DFT results

dissociative (e,2e) reaction of gas-phase NiClBr leading to neutral NiCl and the Br⁺ ion by B2GP-PLYP-D3(BJ)//ωB97X-D3(BJ) (remark: not checked against measurements; spin-contaminated; an electronic state is unsure) -> thermochemical threshold energy at 0 K 15.40 eV
I⁺ + Ni + 2e⁻ channel in the electron ionization of gas-phase NiI by B2GP-PLYP-D3(BJ)//ωB97X-D3(BJ) (remark: not checked against measurements; includes a large, rough spin-orbit shift) -> thermochemical threshold energy at 0 K 13.18 eV
H⁻ + NO⁺ ion-pair channel of gas-phase HNO under electron impact by PBE0-D3(BJ)//ωB97X-D3(BJ) (remark: not checked against measurements) -> thermochemical threshold energy at 0 K 10.86 eV
gas-phase ion-pair formation e⁻ + Al(iPr)Cl → Al(iPr)⁺ + Cl⁻ + e⁻ by CCSD(T)//ωB97X-D3(BJ) (remark: not checked against measurements) -> thermochemical threshold energy at 0 K 7.42 eV
gas-phase dissociative electron attachment e⁻ + Ru(CO)2(PMe3) → Ru(CO)(PMe3)⁻ + CO by B2GP-PLYP-D3(BJ)//ωB97X-D3(BJ) (remark: not checked against measurements) -> thermochemical threshold energy at 0 K 1.20 eV
the gas-phase dissociative ionization e⁻ + BH2I → BH2⁺ + I + 2 e⁻ by PBE0-D3(BJ)//ωB97X-D3(BJ) (remark: not checked against measurements) -> thermochemical threshold energy at 0 K 12.15 eV
gas-phase dissociative ionization e⁻ + ZrCl3(SMe) → ZrCl2(SMe)⁺ + Cl + 2 e⁻ by r2SCAN-D4//ωB97X-D3(BJ) (remark: not checked against measurements) -> thermochemical threshold energy at 0 K 12.19 eV
the gas-phase dissociative ionization e⁻ + AlBrI2 → AlBrI⁺ + I + 2 e⁻ by r2SCAN-D4//ωB97X-D3(BJ) (remark: not checked against measurements) -> thermochemical threshold energy at 0 K 10.75 eV
gas-phase dissociative electron attachment e⁻ + allyl → C2H3⁻ + CH2, parent molecule: allyl radical by r2SCAN-D4//ωB97X-D3(BJ) (remark: not checked against measurements) -> thermochemical threshold energy at 0 K 4.69 eV
the gas-phase dissociative electron attachment e⁻ + TiH2Cl → TiH2⁻ + Cl by CCSD(T)//ωB97X-D3(BJ) (remark: not checked against measurements; a ground state's spin is unsure) -> thermochemical threshold energy at 0 K 4.25 eV
gas-phase dissociative ionization e⁻ + AlH2Et → AlH2⁺ + C2H5 + 2 e⁻ by ωB97M-V//ωB97X-D3(BJ) (remark: not checked against measurements) -> thermochemical threshold energy at 0 K 10.29 eV
dissociative electron capture by Fe(CO)2(NO) in the gas phase giving Fe(CO)2 + NO⁻ by PBE0-D3(BJ)//ωB97X-D3(BJ) (remark: not checked against measurements; the double hybrid and the other functionals disagree) -> thermochemical threshold energy at 0 K 2.02 eV
gas-phase dissociative ionization e⁻ + CrO2H(OiPr) → CrO2H + OiPr⁺ (rearranged) + 2 e⁻ by ωB97M-V//ωB97X-D3(BJ) (remark: not checked against measurements; the double hybrid and the other functionals disagree) -> thermochemical threshold energy at 0 K 9.08 eV
gas-phase dissociative ionization e⁻ + InMe2(NCO) → InMe2⁺ + NCO + 2 e⁻ by r2SCAN-D4//ωB97X-D3(BJ) (remark: not checked against measurements) -> thermochemical threshold energy at 0 K 9.92 eV
Cl⁻ + CF2Cl⁺ ion-pair channel of gas-phase CF2Cl2 under electron impact by ωB97M-V//ωB97X-D3(BJ) (remark: not checked against measurements) -> thermochemical threshold energy at 0 K 8.31 eV
reaction SnF2Cl2(g) + e⁻ → SnFCl2⁺(g) + F(g) + 2e⁻ by PBE0-D3(BJ)//ωB97X-D3(BJ) (remark: not checked against measurements) -> thermochemical threshold energy at 0 K 13.49 eV
ReCl⁻ + Cl dissociation channel of electron attachment to an isolated ReCl2 molecule by PBE0-D3(BJ)//ωB97X-D3(BJ) (remark: not checked against measurements) -> thermochemical threshold energy at 0 K 3.07 eV
dissociative (e,2e) reaction of gas-phase MoF2(NH2) leading to neutral MoF(NH2) and the F⁺ ion by CCSD(T)//ωB97X-D3(BJ) (remark: not checked against measurements) -> thermochemical threshold energy at 0 K 22.79 eV
the gas-phase dissociative electron attachment e⁻ + GeHBr → GeBr + H⁻ by ωB97M-V//ωB97X-D3(BJ) (remark: not checked against measurements) -> thermochemical threshold energy at 0 K 1.99 eV
ScF⁻ + O dissociation channel of electron attachment to an isolated ScOF molecule by r2SCAN-D4//ωB97X-D3(BJ) (remark: not checked against measurements) -> thermochemical threshold energy at 0 K 6.15 eV
gas-phase dissociative ionization e⁻ + GaH3(NCMe) → GaH2(NCMe) + H⁺ + 2 e⁻, NCMe: acetonitrile by PBE0-D3(BJ)//ωB97X-D3(BJ) (remark: not checked against measurements) -> thermochemical threshold energy at 0 K 16.97 eV
gas-phase dissociative electron attachment e⁻ + SiH3(SiMe3) → SiH3 + SiMe3⁻ by CCSD(T)//ωB97X-D3(BJ) (remark: not checked against measurements) -> thermochemical threshold energy at 0 K 2.43 eV
dissociative electron capture by FeO(OH) in the gas phase giving FeO + OH⁻ by B2GP-PLYP-D3(BJ)//ωB97X-D3(BJ) (remark: not checked against measurements; a ground state's spin is unsure) -> thermochemical threshold energy at 0 K 2.68 eV
the gas-phase ion-pair formation e⁻ + Ga(EtCp)Me2 → GaMe2⁺ + EtCp⁻ + e⁻ by r2SCAN-D4//ωB97X-D3(BJ) (remark: not checked against measurements) -> thermochemical threshold energy at 0 K 7.20 eV